First-principles data

Task: estimate the DFT (r2SCAN) result for Mo4ZnAlC2 in P-6m2.
Answer: interband ε2 at 0.5 eV 30, interband ε2 at 0.75 eV 31, interband ε2 at 1 eV 23, interband ε2 at 1.25 eV 28, interband ε2 at 1.5 eV 30 and interband ε2 at 2 eV 16